MgSnZn6O8 (Cm) by r2SCAN meta-GGA -> mean separation ⟨d⟩ between magnesium and its 4 closest neighbors 1.958 Å, mean separation ⟨d⟩ between tin and its 4 closest neighbors 2.275 Å
Hg₂Mg₃Zn₃S₄Se₄ (P1) by DFT (PBE) -> mean separation ⟨d⟩ between magnesium and its 4 closest neighbors 2.526 Å
Mg3In2SiO8 (Cm) by DFT (PBE) -> mean separation ⟨d⟩ between magnesium and its 4 closest neighbors 1.999 Å
Cd₂MgZn₃O₆ (P1) by r2SCAN meta-GGA -> mean separation ⟨d⟩ between magnesium and its 4 closest neighbors 1.998 Å